Simulation summary

crystal, space group, system, functional, remark, result, experimental value
Cu2Se (copper(I) selenide), #63, -, GGA-PBEsol, -, density 6.704 g/cm3; average nearest-neighbor distance 2.322 Å; a 3.998 Å; b-axis length 7.432 Å; lattice constant c 6.872 Å; average distance from the Cu site to its first coordination shell 2.482 Å, Cu2Se (phase not stated): density = 6.8 g/cm³
Cu2HgHfS3Se, Cm, -, r²SCAN, -, density 6.448 g/cm3; average nearest-neighbor distance 2.370 Å; a 7.957 Å; b-axis length 7.986 Å; lattice constant c 6.776 Å; β angle of the conventional unit cell 125.4 degrees, -
LaMnAl6, #123, ferromagnetic (110) planes stacked antiferromagnetically, r²SCAN, -, density 3.759 g/cm3; average nearest-neighbor distance 2.643 Å, -
VOBr2 (vanadium oxydibromide), #71, ferromagnetic (110) planes stacked antiferromagnetically, r²SCAN+D3(BJ), -, density 4.528 g/cm3; average nearest-neighbor distance 2.167 Å, -
NbTa2Fe3, P4/mmm, -, GGA-PBEsol, -, density 12.41 g/cm3; average nearest-neighbor distance 2.611 Å; a 3.025 Å; lattice constant c 9.097 Å; avg. NN distance at the Nb site (8 neighbors) 2.642 Å, -
Sr2Zn3Ga4Pb, #115, -, r²SCAN, -, density 6.513 g/cm3; average nearest-neighbor distance 2.750 Å; a 4.438 Å; lattice constant c 11.10 Å; avg. NN distance at the Pb site (4 neighbors) 2.787 Å, -
GaAl3SbAs3, #156, -, r²SCAN, -, density 4.220 g/cm3; average nearest-neighbor distance 2.486 Å; a 4.090 Å; lattice constant c 13.51 Å; avg. NN distance at the Sb site (4 neighbors) 2.606 Å, -
Ca2Cu2AsSb, #40, -, r²SCAN, -, density 5.154 g/cm3; average nearest-neighbor distance 2.661 Å; a 8.128 Å; b-axis length 14.88 Å; lattice constant c 8.606 Å, -
Sb (antimony), #166, -, rev-vdW-DF2, -, density 6.199 g/cm3; average nearest-neighbor distance 2.928 Å; a 4.239 Å; lattice constant c 25.16 Å; avg. NN distance at the Sb site (3 neighbors) 2.928 Å, "Sb (rhombohedral, R-3m): density = 6.7 g/cm³ (293 K)"
LiCaLuF6, #143, -, GGA-PBEsol, -, density 5.586 g/cm3; average nearest-neighbor distance 2.168 Å; a 5.706 Å; lattice constant c 3.542 Å; avg. NN distance at the Li site (6 neighbors) 2.148 Å, -
LaCdPb, #186, -, r²SCAN, -, density 8.774 g/cm3; average nearest-neighbor distance 3.124 Å; a 5.129 Å; lattice constant c 7.618 Å; avg. NN distance at the Cd site (10 neighbors) 3.359 Å, -
ordered HgSe0.5Te0.5, #156, -, r²SCAN, -, density 7.727 g/cm3; average nearest-neighbor distance 2.733 Å; a 4.516 Å; lattice constant c 29.58 Å; avg. NN distance at the Hg site (4 neighbors) 2.770 Å, -
NiTe5, Cmmm, -, r²SCAN, -, density 6.245 g/cm3; average nearest-neighbor distance 2.786 Å; a 3.952 Å; b-axis length 15.55 Å; lattice constant c 6.029 Å; avg. NN distance at the Ni site (4 neighbors) 2.592 Å, -
BaNbAs2, R-3m, -, r²SCAN, -, density 6.387 g/cm3; average nearest-neighbor distance 2.815 Å; a 3.925 Å; lattice constant c 22.22 Å; avg. NN distance at the As site (3 neighbors) 2.687 Å, -
TiTa2MoO6, R3, -, GGA-PBEsol, -, density 9.122 g/cm3; average nearest-neighbor distance 2.039 Å; a 4.893 Å; lattice constant c 15.85 Å; avg. NN distance at the Ta site (6 neighbors) 2.088 Å, -
WRu4Ag3, I4/mmm, -, r²SCAN, -, density 12.53 g/cm3; average nearest-neighbor distance 2.709 Å; a 3.936 Å; lattice constant c 15.60 Å; avg. NN distance at the Ru site (12 neighbors) 2.776 Å, -
MnFe4Co15, #123, -, r²SCAN, -, density 8.644 g/cm3; average nearest-neighbor distance 2.496 Å; a 3.547 Å; lattice constant c 17.75 Å; avg. NN distance at the Co site (12 neighbors) 2.509 Å, -
AuAg2Sb4, #12, -, GGA-PBEsol, -, density 9.066 g/cm3; average nearest-neighbor distance 2.847 Å; a 13.19 Å; b-axis length 4.409 Å; lattice constant c 6.108 Å; β angle of the conventional unit cell 111.8 degrees, -
BaBiCuTe3, Cmcm, -, r²SCAN, -, density 6.784 g/cm3; average nearest-neighbor distance 2.894 Å; a 4.523 Å; b-axis length 14.72 Å; lattice constant c 11.66 Å; avg. NN distance at the Bi site (6 neighbors) 3.119 Å, -
Mo4ZrS10, #164, -, rev-vdW-DF2, -, density 4.842 g/cm3; average nearest-neighbor distance 2.453 Å; a 3.303 Å; lattice constant c 28.87 Å; avg. NN distance at the Mo site (6 neighbors) 2.439 Å, -
Hf3TaSe8, #166, -, r²SCAN+D3(BJ), -, density 7.538 g/cm3; average nearest-neighbor distance 2.625 Å; a 7.348 Å; lattice constant c 19.05 Å; avg. NN distance at the Ta site (6 neighbors) 2.607 Å, -
AgCu2MnSe4, #1, -, r²SCAN, -, density 5.646 g/cm3; average nearest-neighbor distance 2.402 Å; a 6.834 Å; b-axis length 6.913 Å; lattice constant c 7.995 Å, -
Ti3Pt4, I4/mmm, -, r²SCAN, -, density 13.77 g/cm3; average nearest-neighbor distance 2.632 Å; a 3.347 Å; lattice constant c 19.90 Å; avg. NN distance at the Pt site (14 neighbors) 2.945 Å, -
Ti2ZrPd4Ge2Si2, Immm, -, GGA-PBEsol, -, density 7.993 g/cm3; average nearest-neighbor distance 2.519 Å; a 3.839 Å; b-axis length 6.819 Å; lattice constant c 12.92 Å; avg. NN distance at the Ti site (13 neighbors) 2.871 Å, -
Al4S4BrClI2, P1, -, HSE06+D3, -, density 2.816 g/cm3; average nearest-neighbor distance 2.283 Å; a 7.496 Å; b-axis length 7.484 Å; lattice constant c 7.917 Å; avg. NN distance at the S site (3 neighbors) 2.305 Å, -
ZnAsP, #156, -, r²SCAN, -, density 5.451 g/cm3; average nearest-neighbor distance 2.521 Å; a 3.537 Å; lattice constant c 4.815 Å; avg. NN distance at the As site (6 neighbors) 2.615 Å, -
NaMnAs, #129, -, rev-vdW-DF2, not the ground state, density 4.781 g/cm3; average nearest-neighbor distance 2.584 Å; a 3.826 Å; lattice constant c 7.253 Å; avg. NN distance at the Na site (12 neighbors) 3.166 Å, "NaMnAs (Cu2Sb type, P4/nmm): density = 4.09 g/cm³ (measured density)"
NaBH4 (sodium borohydride), #63, -, r²SCAN, -, density 1.093 g/cm3; average nearest-neighbor distance 1.390 Å; a 6.196 Å; b-axis length 5.758 Å; lattice constant c 6.442 Å; average distance from the H site to its first coordination shell 1.219 Å, NaBH4 (Fm-3m): density = 1.07 g/cm³
Ni2Ti3O8, C2/m, -, r²SCAN, -, density 4.697 g/cm3; average nearest-neighbor distance 1.935 Å; a 9.338 Å; b-axis length 5.893 Å; lattice constant c 5.011 Å; β angle of the conventional unit cell 94.23 degrees, -
HfMnIr, #74, -, GGA-PBEsol, -, density 15.51 g/cm3; average nearest-neighbor distance 2.607 Å; a 4.820 Å; b-axis length 5.291 Å; lattice constant c 7.150 Å; avg. NN distance at the Hf site (16 neighbors) 2.999 Å, -
Ni2Ru, #10, -, GGA-PBEsol, -, density 10.56 g/cm3; average nearest-neighbor distance 2.486 Å; a 4.382 Å; b-axis length 2.536 Å; lattice constant c 6.183 Å; β angle of the conventional unit cell 90.45 degrees, -
ordered Sn0.125Si0.875, #121, -, r²SCAN, -, density 3.025 g/cm3; average nearest-neighbor distance 2.382 Å; a 5.577 Å; lattice constant c 11.13 Å; avg. NN distance at the Sn site (4 neighbors) 2.560 Å, -